First-principles data

## ordered SnSe₀.₃₇₅S₀.₆₂₅ in Cm, monoclinic
hybrid DFT (HSE06) results
remark: doubtful: it includes the strain energy of another functional's geometry
ΔE_mix vs. Pnma SnS and Pnma SnSe: 3.711 meV/atom